Calculated properties

Sn3TeSe8 (R-3m) | HSE06 hybrid DFT | calculated single-layer band gap: 0.88 eV
InTe (C2/m) | HSE06 hybrid DFT | calculated single-layer band gap: 2.15 eV
Sb2Te3 (R-3m) | HSE06 hybrid DFT | calculated single-layer band gap: 1.10 eV
YH2Br (R-3m) | HSE06 hybrid DFT | calculated single-layer band gap: 2.50 eV
YPSe2S2 (P-1) | HSE06 hybrid DFT | calculated single-layer band gap: 2.96 eV